[PBEsol] GeSb2Se4 [R-3m], neutral Se interstitial, 28-atom cell: density of states within about 0.4 eV of the Fermi level = 0.429 states/eV per atom